Q: What does PET-MAD-S 1.6 (machine-learned potential) give for LiMgAlF6 (P312)?
A: The elastic modulus C<sub>44</sub> is 68.96 GPa, the ν<sub>VRH</sub> is 0.235, the v<sub>L</sub> (polycrystal) is 7.247 km/s, the aggregate shear-wave velocity V<sub>S</sub> is 4.267 km/s and the Debye temperature Θ<sub>D</sub> from the average sound velocity is 659.1 K.

Task: estimate the PET-MAD-S 1.6+D3(BJ) (machine-learned potential) result for GaAlP2 (P3m1).
Answer: elastic modulus C<sub>44</sub> 40.58 GPa, ν<sub>VRH</sub> 0.252, theoretical Vickers hardness (H<sub>v</sub>, empirical model) 7.463 GPa, v<sub>L</sub> (polycrystal) 6.754 km/s, aggregate shear-wave velocity V<sub>S</sub> 3.888 km/s and Debye temperature Θ<sub>D</sub> from the average sound velocity 472.4 K

Task: estimate the MACE-MPA-0 (machine-learned potential) result for LaB<sub>12</sub>Sn (P4/mmm).
Answer: elastic modulus C<sub>44</sub> 49.02 GPa

Task: estimate the PET-MAD-S 1.6 (machine-learned potential) result for LaZn3Si2 (P6/mmm).
Answer: elastic modulus C<sub>44</sub> 21.26 GPa, ν<sub>VRH</sub> 0.354, v<sub>L</sub> (polycrystal) 4.539 km/s, aggregate shear-wave velocity V<sub>S</sub> 2.158 km/s and Debye temperature Θ<sub>D</sub> from the average sound velocity 275.2 K

Task: estimate the PET-OMAD-S (machine-learned potential) result for ordered Sn<sub>0.125</sub>Si<sub>0.875</sub>C (R3m).
Answer: elastic modulus C<sub>44</sub> 123.5 GPa

Q: What does PET-OMat-S (machine-learned potential) give for CaCuO<sub>2</sub> (P4/mmm)?
A: The elastic modulus C<sub>44</sub> is 35.44 GPa, the ν<sub>VRH</sub> is 0.282, the v<sub>L</sub> (polycrystal) is 6.683 km/s, the aggregate shear-wave velocity V<sub>S</sub> is 3.683 km/s and the Debye temperature Θ<sub>D</sub> from the average sound velocity is 533.5 K.

Task: estimate the MACE-MPA-0 (machine-learned potential) result for scandium orthoaluminate (R3c).
Answer: elastic modulus C<sub>44</sub> 101.5 GPa, ν<sub>VRH</sub> 0.260, v<sub>L</sub> (polycrystal) 8.927 km/s, aggregate shear-wave velocity V<sub>S</sub> 5.085 km/s and Debye temperature Θ<sub>D</sub> from the average sound velocity 780.6 K
Experimentally, ScAlO3 (Pnma) has a transverse speed of sound of 4.86 km/s (polycrystal, bulk density 4.15 g/cm3). Experimentally, ScAlO3 (perovskite, Pnma) has a longitudinal speed of sound of 10.08 km/s (isotropic aggregate).

Task: estimate the SevenNet-l3i5 (machine-learned potential) result for LiDy<sub>4</sub>FeCd<sub>2</sub> (R-3m).
Answer: elastic modulus C<sub>44</sub> 9.61 GPa

Q: What does PET-MAD-S 1.6 (machine-learned potential) give for Li<sub>4</sub>AgI<sub>5</sub> (R-3m)?
A: The elastic modulus C<sub>44</sub> is 13.83 GPa, the ν<sub>VRH</sub> is 0.245, the v<sub>L</sub> (polycrystal) is 3.039 km/s, the aggregate shear-wave velocity V<sub>S</sub> is 1.766 km/s and the Debye temperature Θ<sub>D</sub> from the average sound velocity is 193.7 K.

Q: What does MACE-MPA-0+D3(BJ) (machine-learned potential) give for Sc<sub>2</sub>GaAlO<sub>6</sub> (R3)?
A: The elastic modulus C<sub>44</sub> is 89.72 GPa, the ν<sub>VRH</sub> is 0.305, the v<sub>L</sub> (polycrystal) is 8.299 km/s, the aggregate shear-wave velocity V<sub>S</sub> is 4.394 km/s and the Debye temperature Θ<sub>D</sub> from the average sound velocity is 669.1 K.

Q: What does DFT-PBEsol give for AuCu3-type LaTl<sub>3</sub>?
A: The elastic modulus C<sub>44</sub> is 28.76 GPa.

Q: What does MACE-MPA-0 (machine-learned potential) give for CoPdSn<sub>4</sub> (P4/mmm)?
A: The elastic modulus C<sub>44</sub> is 21.73 GPa, the ν<sub>VRH</sub> is 0.343, the v<sub>L</sub> (polycrystal) is 3.786 km/s, the aggregate shear-wave velocity V<sub>S</sub> is 1.851 km/s and the Debye temperature Θ<sub>D</sub> from the average sound velocity is 221.6 K.